Computed values

When vacancy-compensated Mg-doped Pca2₁ ZrO₂, Mg on 3.12% of cation sites and vacancies on 1.56% of O sites ((001)-oriented film, ε = +1% (biaxial), one Zr₃₁MgO₆₃ special quasirandom structure, monodomain, x1 along the long cell axis, x3 along P referenced to fluorite) is calculated with PBEsol (remark: not checked against measurements), the effective thin-film piezoelectric coefficient d33,f (substrate-clamped, along the surface normal) is -4.97 pm/V.
We ran LDA on (Ca, Zr)-codoped w-AlN with Ca on 16.7% and Zr on 16.7% of cation sites ((0001) film, εxx = εyy = +1%, single SQS cell (Al₃₂Ca₈Zr₈N₄₈), single ferroelectric domain) (remark: the same calculation in r2SCAN+rVV10 missed its lab check) and found that its effective thin-film piezoelectric coefficient d33,f (substrate-clamped, along the surface normal) is 12.47 pm/V.
We ran LDA on Ce-substituted Pca2₁ ZrO₂, 6.25% of cation sites ((111)-oriented film, ε = -1% (biaxial), one Zr₃₀Ce₂O₆₄ special quasirandom structure, monodomain, x1 along the long cell axis, x3 along P referenced to fluorite) (remark: not checked against measurements) and found that its effective thin-film piezoelectric coefficient d33,f (substrate-clamped, along the surface normal) is -3.00 pm/V.
When vacancy-compensated Bi-doped Pca2₁ Hf₀.₅Zr₀.₅O₂, Bi on 18.8% of cation sites and vacancies on 4.69% of O sites (zero stress, single Hf₁₃Zr₁₃Bi₆O₆₁ SQS, single domain, axis 1 ∥ long axis, axis 3 ∥ P (fluorite reference)) is calculated with LDA (remark: not checked against measurements; the polar phase is strongly distorted), the d33,f with in-plane substrate clamping, along c is -1.18 pm/V.
When vacancy-compensated Er-doped Pca2₁ Hf₀.₅Zr₀.₅O₂, Er on 6.25% of cation sites and vacancies on 1.56% of O sites ((001)-oriented film, ε = 0% (biaxial), one Hf₁₅Zr₁₅Er₂O₆₃ special quasirandom structure, monodomain, x1 along the long cell axis, x3 along P referenced to fluorite) is calculated with r2SCAN+rVV10 (remark: not checked against measurements), the effective thin-film piezoelectric coefficient d33,f (substrate-clamped, along the surface normal) is -3.71 pm/V.
We ran r2SCAN on wz-Al₀.₇₅Sc₀.₂₅N with a cation-site La concentration of 16.7% ((0001) film, εxx = εyy = +3%, single SQS cell (Al₂₈Sc₁₂La₈N₄₈), single ferroelectric domain) (remark: the same calculation in r2SCAN+rVV10 missed its lab check) and found that its effective thin-film piezoelectric coefficient d33,f (substrate-clamped, along the surface normal) is 13.97 pm/V.
We ran PBEsol on (Mg, Ti)-codoped w-GaN with Mg on 8.33% and Ti on 8.33% of cation sites ((0001) film, εxx = εyy = 0%, single SQS cell (Ga₄₀Mg₄Ti₄N₄₈), single ferroelectric domain) (remark: the same calculation in r2SCAN+rVV10 missed its lab check) and found that its effective thin-film piezoelectric coefficient d33,f (substrate-clamped, along the surface normal) is 3.02 pm/V.
We ran r2SCAN on wz-GaN with a cation-site Sc concentration of 8.33% ((0001) film, εxx = εyy = +3%, single SQS cell (Ga₄₄Sc₄N₄₈), single ferroelectric domain) (remark: the same calculation in r2SCAN+rVV10 missed its lab check) and found that its effective thin-film piezoelectric coefficient d33,f (substrate-clamped, along the surface normal) is 4.94 pm/V.
We ran r2SCAN on (Mg, Ti)-codoped w-AlN with Mg on 8.33% and Ti on 8.33% of cation sites ((0001) film, εxx = εyy = 0%, single SQS cell (Al₄₀Mg₄Ti₄N₄₈), single ferroelectric domain) (remark: the same calculation in r2SCAN+rVV10 missed its lab check) and found that its effective thin-film piezoelectric coefficient d33,f (substrate-clamped, along the surface normal) is 5.68 pm/V.
When polar orthorhombic (Pca21) HfO2 with Al on 12.5% of the cation sites and F on 6.25% of the anion sites (stress-free, one quasi-random Hf28Al4O60F4 cell, single domain, axis 1 the long one and 3 along the polarization as counted from fluorite) is calculated with r2SCAN+rVV10 (remark: not checked against measurements; a more distorted form of the stress-free polar phase is lower), the d33,f with in-plane substrate clamping, along c is -4.30 pm/V.
When wz-GaN with a cation-site In concentration of 8.33% ((0001) film, εxx = εyy = +3%, single SQS cell (Ga₄₄In₄N₄₈), single ferroelectric domain) is calculated with r2SCAN+rVV10 (remark: this method missed its lab check), the effective thin-film piezoelectric coefficient d33,f (substrate-clamped, along the surface normal) is 3.79 pm/V.
When wz-GaN with a cation-site In concentration of 16.7% ((0001) film, εxx = εyy = 0%, single SQS cell (Ga₄₀In₈N₄₈), single ferroelectric domain) is calculated with PBEsol (remark: the same calculation in r2SCAN+rVV10 missed its lab check), the effective thin-film piezoelectric coefficient d33,f (substrate-clamped, along the surface normal) is 2.43 pm/V.
We ran PBEsol on wurtzite Al0.75Sc0.25N with B on 8.33% of the cation sites ((0001) film at -2% biaxial strain, one quasi-random Al32Sc12B4N48 cell, single domain) (remark: the same calculation in r2SCAN+rVV10 missed its lab check) and found that its effective thin-film piezoelectric coefficient d33,f (substrate-clamped, along the surface normal) is 6.79 pm/V.
When vacancy-compensated Mg-doped Pca2₁ HfO₂, Mg on 3.12% of cation sites and vacancies on 1.56% of O sites ((001)-oriented film, ε = +2% (biaxial), one Hf₃₁MgO₆₃ special quasirandom structure, monodomain, x1 along the long cell axis, x3 along P referenced to fluorite) is calculated with LDA (remark: not checked against measurements), the effective thin-film piezoelectric coefficient d33,f (substrate-clamped, along the surface normal) is -5.31 pm/V.
We ran r2SCAN on vacancy-compensated Ca-doped Pca2₁ ZrO₂, Ca on 3.12% of cation sites and vacancies on 1.56% of O sites ((111)-oriented film, ε = +3% (biaxial), one Zr₃₁CaO₆₃ special quasirandom structure, monodomain, x1 along the long cell axis, x3 along P referenced to fluorite) (remark: not checked against measurements; the polar phase is strongly distorted) and found that its effective thin-film piezoelectric coefficient d33,f (substrate-clamped, along the surface normal) is 6.99 pm/V.
When vacancy-compensated La-doped Pca2₁ ZrO₂, La on 6.25% of cation sites and vacancies on 1.56% of O sites ((001)-oriented film, ε = -2% (biaxial), one Zr₃₀La₂O₆₃ special quasirandom structure, monodomain, x1 along the long cell axis, x3 along P referenced to fluorite) is calculated with r2SCAN (remark: not checked against measurements; functionals disagree widely), the effective thin-film piezoelectric coefficient d33,f (substrate-clamped, along the surface normal) is -2.28 pm/V.
We ran r2SCAN+rVV10 on polar orthorhombic (Pca21) Hf0.5Zr0.5O2 with Al on 12.5% of the cation sites and compensating vacancies on 3.12% of the O sites (stress-free, one quasi-random Hf14Zr14Al4O62 cell, single domain, axis 1 the long one and 3 along the polarization as counted from fluorite) (remark: not checked against measurements; the polar phase is strongly distorted; a more distorted form of the stress-free polar phase is lower; linear only in small strains) and found that its d33,f with in-plane substrate clamping, along c is -9.07 pm/V.
We ran r2SCAN on vacancy-compensated La-doped Pca2₁ Hf₀.₅Zr₀.₅O₂, La on 12.5% of cation sites and vacancies on 3.12% of O sites ((111)-oriented film, ε = 0% (biaxial), one Hf₁₄Zr₁₄La₄O₆₂ special quasirandom structure, monodomain, x1 along the long cell axis, x3 along P referenced to fluorite) (remark: not checked against measurements; functionals disagree widely) and found that its effective thin-film piezoelectric coefficient d33,f (substrate-clamped, along the surface normal) is -2.88 pm/V.
When Ti-substituted Pca2₁ ZrO₂, 12.5% of cation sites (zero stress, single Zr₂₈Ti₄O₆₄ SQS, single domain, axis 1 ∥ long axis, axis 3 ∥ P (fluorite reference)) is calculated with r2SCAN+rVV10 (remark: not checked against measurements), the d33,f with in-plane substrate clamping, along c is -8.62 pm/V.
We ran PBEsol on vacancy-compensated Al-doped Pca2₁ ZrO₂, Al on 6.25% of cation sites and vacancies on 1.56% of O sites ((001)-oriented film, ε = -1% (biaxial), one Zr₃₀Al₂O₆₃ special quasirandom structure, monodomain, x1 along the long cell axis, x3 along P referenced to fluorite) (remark: not checked against measurements) and found that its effective thin-film piezoelectric coefficient d33,f (substrate-clamped, along the surface normal) is -2.96 pm/V.
We ran LDA on wz-GaN with a cation-site La concentration of 16.7% ((0001) film, εxx = εyy = +2%, single SQS cell (Ga₄₀La₈N₄₈), single ferroelectric domain) (remark: the same calculation in r2SCAN+rVV10 missed its lab check) and found that its effective thin-film piezoelectric coefficient d33,f (substrate-clamped, along the surface normal) is 4.77 pm/V.
We ran r2SCAN on wz-GaN ((0001)-oriented film, ε = +1% (biaxial), monodomain) (remark: not checked against measurements) and found that its effective thin-film piezoelectric coefficient d33,f (substrate-clamped, along the surface normal) is 2.22 pm/V.
We ran r2SCAN on wz-GaN with a cation-site Lu concentration of 16.7% ((0001) film, εxx = εyy = -2%, single SQS cell (Ga₄₀Lu₈N₄₈), single ferroelectric domain) (remark: the same calculation in r2SCAN+rVV10 missed its lab check) and found that its effective thin-film piezoelectric coefficient d33,f (substrate-clamped, along the surface normal) is 2.22 pm/V.
We ran PBEsol on polar orthorhombic (Pca21) HfO2 with Al on 6.25% of the cation sites and compensating vacancies on 1.56% of the O sites ((001) film at -2% biaxial strain, one quasi-random Hf30Al2O63 cell, single domain, axis 1 the long one and 3 along the polarization as counted from fluorite) (remark: not checked against measurements) and found that its effective thin-film piezoelectric coefficient d33,f (substrate-clamped, along the surface normal) is -0.95 pm/V.
We ran PBEsol on polar orthorhombic (Pca21) HfO2 with La on 6.25% of the cation sites and compensating vacancies on 1.56% of the O sites ((001) film at +2% biaxial strain, one quasi-random Hf30La2O63 cell, single domain, axis 1 the long one and 3 along the polarization as counted from fluorite) (remark: not checked against measurements) and found that its effective thin-film piezoelectric coefficient d33,f (substrate-clamped, along the surface normal) is -6.40 pm/V.
When wz-GaN with a cation-site Sc concentration of 16.7% ((0001) film, εxx = εyy = +3%, single SQS cell (Ga₄₀Sc₈N₄₈), single ferroelectric domain) is calculated with LDA (remark: the same calculation in r2SCAN+rVV10 missed its lab check), the effective thin-film piezoelectric coefficient d33,f (substrate-clamped, along the surface normal) is 8.04 pm/V.
We ran PBEsol on vacancy-compensated Sr-doped Pca2₁ Hf₀.₅Zr₀.₅O₂, Sr on 3.12% of cation sites and vacancies on 1.56% of O sites ((001)-oriented film, ε = +3% (biaxial), one Zr₁₆Hf₁₅SrO₆₃ special quasirandom structure, monodomain, x1 along the long cell axis, x3 along P referenced to fluorite) (remark: not checked against measurements) and found that its effective thin-film piezoelectric coefficient d33,f (substrate-clamped, along the surface normal) is -9.39 pm/V.
We ran r2SCAN+rVV10 on wurtzite AlN with Ca on 8.33% of the cation sites and Hf on 8.33% of the cation sites ((0001) film at -2% biaxial strain, one quasi-random Al40Ca4Hf4N48 cell, single domain) (remark: this method missed its lab check) and found that its effective thin-film piezoelectric coefficient d33,f (substrate-clamped, along the surface normal) is 3.74 pm/V.
We ran PBEsol on ferroelectric Pca21-phase ZrO₂ with uncompensated V_O (1.56% of O sites) ((001) thin film biaxially strained by 0%, Zr₃₂O₆₃ simulation cell, single-domain state, x_1 along the long axis, x_3 along P measured from fluorite) (remark: not checked against measurements) and found that its effective thin-film piezoelectric coefficient d33,f (substrate-clamped, along the surface normal) is -5.06 pm/V.
When vacancy-compensated Cr-doped Pca2₁ HfO₂, Cr on 18.8% of cation sites and vacancies on 4.69% of O sites (zero stress, single Hf₂₆Cr₆O₆₁ SQS, single domain, axis 1 ∥ long axis, axis 3 ∥ P (fluorite reference)) is calculated with PBEsol (remark: not checked against measurements), the d33,f with in-plane substrate clamping, along c is -5.17 pm/V.
When vacancy-compensated La-doped Pca2₁ Hf₀.₅Zr₀.₅O₂, La on 6.25% of cation sites and vacancies on 1.56% of O sites ((001)-oriented film, ε = +3% (biaxial), one Hf₁₅Zr₁₅La₂O₆₃ special quasirandom structure, monodomain, x1 along the long cell axis, x3 along P referenced to fluorite) is calculated with LDA (remark: not checked against measurements), the effective thin-film piezoelectric coefficient d33,f (substrate-clamped, along the surface normal) is -7.97 pm/V.
We ran r2SCAN on wz-GaN with a cation-site B concentration of 8.33% ((0001) film, εxx = εyy = +1%, single SQS cell (Ga₄₄B₄N₄₈), single ferroelectric domain) (remark: the same calculation in r2SCAN+rVV10 missed its lab check) and found that its effective thin-film piezoelectric coefficient d33,f (substrate-clamped, along the surface normal) is 1.75 pm/V.